Nb₃Re₄Al₂ (#139), spin-orbit: if heavy
functional: the bands' velocities (r2SCAN, with PBEsol's spin-orbit correction)
ħω_p (r²SCAN): 3.33 eV